Simulation summary

NaFeS₂ (I4/mcm, no. 140) / DFT-r2SCAN / formation energy from the elements -0.87 eV per atom